Computed values

formula	case	theory	remark	shortest nonbonded distance from Si of the adsorbed species to O of the substrate surface [Å]
trisilylamine adsorbed on amorphous SiO2 with 4.1 Si-CH3 per nm²	coverage 0.69 × 10¹⁴ cm⁻², molecular state	r2SCAN+rVV10	one small patch, and a learned potential made the glass	3.20